formula, symmetry, system, theory, remark, result
HfB₂, P6/mmm, "Cr in solid solution, element-rich limits at μ_i = μ_i(pure element) or where a vacancy formation energy reaches zero, other compounds neglected", DFT (r2SCAN), not checked against measurements; may not be converged with the cell's size; this route is in doubt, "equilibrium activation energy for diffusion by the interstitial mechanism, relative to its most stable site (Hf-rich limit) 8.68 eV; equilibrium activation energy for diffusion by the interstitial mechanism, relative to its most stable site (B-rich limit) 11.89 eV"
gas-phase dissociation W(CO)5(PMe3)⁺ → W(CO)4(PMe3) + CO⁺, -, -, ωB97M-V//ωB97X-D3(BJ), not checked against measurements; far from the other functionals, energy change on dissociation at 0 K 8.99 eV